- gas-phase ligand exchange MoCp2Cl2 + BH3 → MoHCp2Cl + BH2Cl: ωB97M-V//ωB97X-D3(BJ) (remark: not checked against measurements) ΔH_rxn at 298 K -51.6 kJ mol⁻¹, molar Gibbs energy change on reaction at 100 °C and a pressure of 1 bar -53.5 kJ mol⁻¹, molar Gibbs energy change on reaction at 200 °C and a pressure of 1 bar -53.8 kJ mol⁻¹, molar Gibbs energy change on reaction at 300 °C and a pressure of 1 bar -54.1 kJ mol⁻¹, molar Gibbs energy change on reaction at 400 °C and a pressure of 1 bar -54.3 kJ mol⁻¹
- Ge(111) with one F bonded to every outermost Ge atom, etch step (*Ge)2GeF2 + Cl2(g) → (*Ge)GeClF2 + *GeCl (Cl2 breaking the Ge-Ge back bond; once the site has reacted with 1 F2), in-plane supercell area: 1.25 nm2: rev-vdW-DF2//r²SCAN+rVV10 (remark: r2SCAN+rVV10 missed its lab check on barriers; a lower path may exist; an adsorbed atom starts beneath the surface; other bonds change too) E_a,rev 1.81 eV
- Si0.5Ge0.5(100)(2×1) with two H per dimer (one on each atom), etch step (*Ge)2(*SiH)Ge• + CCl4(g) → (*Ge)2(*SiH)GeCl + CCl3(g) (the dangling bond taking Cl from CCl4), lateral cell size: 1.22 nm²: r²SCAN+rVV10 (remark: this method missed its lab check on barriers; one random arrangement of the alloy; semilocal DFT tends to lower or remove radicals' barriers) E_a (from the adsorbed state) 0.01 eV, barrier height relative to the separated reactants -0.31 eV, reverse activation barrier with respect to the adsorbed final state 0.91 eV, largest forward energy span between any two states of the reaction profile, including desorption 0.23 eV
- amorphous indium gallium zinc oxide with an atomic ratio of In:Ga:Zn = 3:2:1, Zn atom (bonded to 5 O; 3.16 Å from the defect) at interstitial H (charge +1; as a hydroxyl; nearest metals Ga at 2.5 Å, In at 2.6 Å, In at 2.7 Å, In at 2.8 Å and In at 2.8 Å): r²SCAN (remark: such values missed their lab check; a learned potential made the glass; the sign means little, as η is near 1) C_Q(⁶⁷Zn) -14.2 MHz, EFG asymmetry parameter η 0.95
- Y substituting for Hf paired with an O vacancy at the 180° domain wall on (110) in polar orthorhombic (Pca2₁) Hf0.5Zr0.5O2, tetragonal pattern reversed, polar layers in register, cations ordered in planes alternating along c, charge +1, defect at (0, 0, 0) and (0.25, -0.25, 0.25) of the non-polar parent cell, 3-fold O site, one defect per 74 Å² of wall, wall moving with O crossing the cation plane: LDA on r²SCAN+rVV10 geometries (remark: not checked against measurements; depends on the cell's width; a lower path may be missing; an upper bound; uncorrected for its images' field, which can attract the wall) ΔE‡ of the domain-wall step through the defect, easier direction 0.265 eV, migration barrier for the domain-wall step through the defect, harder direction 1.055 eV, E_a for domain-wall motion past the defect (overall, easy direction) 1.170 eV, highest overall energy barrier for domain-wall motion past the defect in the harder direction 1.171 eV
- InF3(01-12) surface, ligand transfer F* + B(CH3)3 → CH3* + BF(CH3)2, which hands CH3 to a top In atom (originally bonded to 6 F), in-plane supercell area: 1.17 nm2: HSE06-D3(BJ)//r²SCAN+rVV10 (remark: not checked against measurements) energy of the lowest-energy bound state located relative to the separated reactants -1.14 eV, reaction energy from the most strongly bound state found to the separated products 1.05 eV
- elementary step CH3CH2C(O)CHCCCH* + O* → CH2CH2C(O)CHCCCH* + OH* on Ir(100): rev-vdW-DF2 (remark: a lower path, on which other bonds change too, may exist) d(C–H) at the transition state for the bond being cleaved 1.41 Å, r(H···O) of the newly forming bond in the transition structure 1.36 Å, magnitude of the imaginary frequency at the transition state in the rigid-slab approximation 1522 1/cm, net charge on the adsorbate at the saddle point (Bader partitioning) -1.41 e, ZPE correction to the forward barrier -0.14 eV
- Co(0001) (clean surface), S atom (bonded to 2 C, and to Co of the surface) of intact adsorbed thiophene, adsorption density 1.19 nm⁻²: r²SCAN ΔSCF on r²SCAN+rVV10 geometries (remark: its lab check passed, but had no case like this; at best metastable, as a reacted form is lower) binding energy of the S 2p3/2 photoemission line (zero at the Fermi level, calibrated using one measured line) 163.45 eV
- Ge-Si bond oxidation in an aqueous medium with H2O2 as the oxidizing agent (SiGe represented by a GeH2(SiH3)-SiH3 cluster), with 2 extra water molecules treated explicitly, 1 mol L⁻¹ etchant, oxidation via a multistep mechanism: PBE0-D3(BJ)/SMD//B3LYP-D4 (remark: this method missed its lab check; in ωB97M-V/SMD it lies below a neighboring minimum, so is no barrier from that side) relative Gibbs free energy of TS1 (Si-O bond forming and 2 H transfers, 25 °C, separated reactants set to zero) 115.2 kJ mol⁻¹
- bare alpha-Al2O3 (0001), surface Al atom (bonded to 3 O, and to Co of the adsorbate; 0.4 Å above the adsorbate-free surface's top heavy atom) beside the adsorbed product of the step CCTBA → CO* + C11H10Co2O5* (CCTBA dissociates at its Co-C bond), adsorption density 0.73 nm⁻²: r²SCAN on r²SCAN+rVV10 geometries (remark: the product may have lower forms) Al Bader charge (ground state) 2.43 e, Bader atomic charge q(Al) in the core-hole final state, hole charge counted 2.53 e
- GaAs, As_Ga–Te_As complex, most stable configuration of each charge state: DD-r²SCAN V_rel (q = 0) 19.0 Å^3, slope of the defect formation energy versus biaxial strain in the (001) plane (tensile positive) for charge state 0 -102 meV/%, strain derivative of the defect formation energy for uniaxial stress along [110] (tensile strain positive), charge state 0, minimum over defect orientations -52 meV/%, strain derivative of the defect formation energy for uniaxial stress along [110] (tensile strain positive), charge state 0, maximum over defect orientations -48 meV/%
- HfZrO4 in Pc, F_O–N_O complex, polar orthorhombic phase with Hf and Zr ordered in alternate (001) planes, defect charge +1, S = 1/2, on the O site having 1 Hf + 2 Zr neighbours at a mean 2.11 Å and the O site having 2 Hf + 1 Zr neighbours at a mean 2.11 Å, roughly C1 symmetry: r²SCAN on HSE06 geometries (remark: this charge is never the stable one) spin population summed over all F atoms 0.00 electrons, spin population summed over all Hf atoms -0.01 electrons, spin population summed over all N atoms 0.83 electrons, spin population summed over all O atoms 0.20 electrons, spin population summed over all Zr atoms -0.01 electrons
- Al2O3/GaN(0001) stack, interstitial H (charge -1; 2.7 Å into the GaN from the interface at the Ga face (0001) of GaN; nearest its centre are H at 0.0 Å, Ga at 1.8 Å and Ga at 1.9 Å) in a stack: PBEsol on HSE06 geometries (remark: atoms' shifts narrowly missed their lab check; one small model of the interface; the glass has partly ordered) initial-state Ga 2p binding energy shift due to the defect, for a single atom 1.8 Å from the defect centre -0.65 eV, initial-state Ga 2p binding energy shift due to the defect, for a single atom 1.9 Å from the defect centre -0.60 eV, initial-state Ga 2p binding energy shift due to the defect, for a single atom 2.0 Å from the defect centre -0.57 eV, defect-induced initial-state N 1s binding-energy shift for one atom 2.3 Å from the defect center (lower-valued of 2 site types at that distance) -0.58 eV, defect-induced initial-state N 1s binding-energy shift averaged over 2 atoms 2.3 Å from the defect center (higher-valued of 2 site types at that distance) -0.52 eV, defect-induced initial-state N 1s binding-energy shift for one atom 2.4 Å from the defect center (lower-valued of 2 site types at that distance) -0.76 eV
- GaN(0001), with three Cl for every four top Ga atoms, reaction Ga* + Cl* + H2O(g) → Ga(OH)* + HCl(g) at a top Ga atom (originally bonded to 3 N and 2 Cl), 1.05 nm² cell: HSE06-D3(BJ)//r²SCAN+rVV10 (remark: not checked against measurements; the polar slab has an unscreened field) reaction energy ΔE for taking up the ligand 0.28 eV
- cubic Y2O3, Ge_Y–Hf_Y complex, charge -1, spin 1/2, on the Y site with 6 O at a mean 2.28 Å and the Y site with 6 O at a mean 2.28 Å, about C1 symmetry, nucleus: O with 1 Hf at 2.05 Å and 2 Y at 2.26 to 2.27 Å, 3.18 Å from the atom with the most spin: PBEsol on HSE06 geometries (remark: the sign means little, as η is near 1) oxygen-17 quadrupole coupling constant (QCC) 0.84 MHz
- S at the Σ3 (112)[1-10] symmetric tilt grain boundary in bcc W, one solute atom per 0.74 nm²: r²SCAN (remark: only its sign was checked against measurements) change in Griffith work of interfacial separation per solute atom (Rice-Wang, negative if embrittling), solute at the energetically preferred site on either fracture surface -4.89 eV, W_sep(segregated) − W_sep(clean), solute at the lowest-energy site on either fracture surface -1.06 J/m²
- ZrSiO4 in I41/amd, N on O's site next to P on Si's site, charge +1, spin 1/2, about Cs symmetry, nucleus: O with 1 P at 1.54 Å and 2 Zr at 2.20 to 2.42 Å, 2.43 Å from the atom with the most spin: HSE06 oxygen-17 hyperfine interaction tensor eigenvalue closest to zero 3.46 MHz, ¹⁷O A-tensor eigenvalue of intermediate magnitude 4.01 MHz, largest-magnitude principal value of the ¹⁷O hyperfine tensor -6.96 MHz, core-polarisation term of the isotropic ¹⁷O HFCC 2.88 MHz
- amorphous indium gallium zinc oxide with an atomic ratio of In:Ga:Zn = 2:3:1, Zn atom (bonded to 4 O at 1.95 to 2.04 Å), quenched structure 8, no defects: HSE06 on r²SCAN geometries (remark: such values missed their lab check; a learned potential made the glass) C_Q(⁶⁷Zn) -20.8 MHz
- Re_3 cluster adsorbed on the α-cristobalite SiO2(101) surface at a coverage of 4.9 single silanols/nm², lowest-energy structure found, unreacted with the surface: r²SCAN+rVV10 (remark: this method missed its lab check; may include a change of the surface itself; rests on an intact structure that is metastable against reacting with the surface; the flat form isn't level) E_b/n relative to isolated adatoms (positive = attractive) 2.48 eV, energy required to detach a single atom from the cluster onto the bare surface as an isolated adatom 3.84 eV, energy per metal atom referenced to the bulk phase of the metal 5.05 eV, average binding energy per atom of the supported cluster, free-atom reference (positive = bound) 2.91 eV
- pristine Cu2O(111), F atom (in C2F3O2; bonded to C; one of 3 alike) of reacted CF3COOH (split into C2F3O2 (on Cu) and H (on O)), adsorption density 0.81 nm⁻²: r²SCAN on r²SCAN+rVV10 geometries (remark: another termination may be more stable; the surface is metastable, as it has a lower form; includes a rearrangement of the slab; other products may be lower; less sure, as electrons probably drifted into a level that the hole pulls down) Bader atomic charge q(F) in the core-hole final state, hole charge counted 0.08 e, gain in QTAIM electron population of the adsorbate due to the core hole (exaggerates the charge transfer) 0.15
- amorphous Ga-Zn oxide (Ga:Zn = 2:1), O atom (bonded to 2 Ga and 1 Zn; 3.34 Å from the defect) at interstitial H (charge -1; as H on metal; nearest metals Ga at 1.6 Å, Zn at 2.1 Å, Zn at 2.8 Å, Ga at 2.9 Å and Zn at 3.5 Å): r²SCAN (remark: such values missed their lab check; a learned potential made the glass; usually not the lowest form at this charge; includes a lasting rearrangement of the glass) C_Q(¹⁷O) 3.42 MHz, EFG asymmetry parameter η 0.19
- SiMe3(NHSiMe3) adsorbed on fluorinated anatase TiO2(101), with 5.2 terminal F and 5.2 bridging F per nm², coverage 0.86 per nm², intact: RPBE-D3//r²SCAN+rVV10 (remark: not checked against measurements; the gap nearly closes, so it's sensitive to the cell and method) ΔE_ads (negative means binding) -0.77 eV
- gas-phase ligand-exchange reaction In(CH3)3 + GeH4 → InH(CH3)2 + GeH3CH3: ωB97X-D3(BJ) In–C bond distance (reacting bond, first reactant) 2.15 Å, first-reactant Mayer bond order for the In–C bond that undergoes reaction 1.03, net charge on the In atom in reactant 1 by Hirshfeld partitioning 0.60 e, d(Ge–H) of the reacting bond in the second reactant 1.53 Å, BO_Mayer(Ge–H) of the reacting bond in reactant 2 0.96, Hirshfeld partial charge on the Ge atom of the second reactant 0.24 e
- near-interface F-decorated C_Si defect in the polar-face SiO2/4H-SiC stack, depth 0.8 Å in the 4H-SiC, SiO2 on Si-face (0001), interface 1: HISS (remark: one site in one model; the same calculation in HSE06 missed its lab check) E(+1/0) − E_V in terms of the 4H-SiC valence band edge 1.72 eV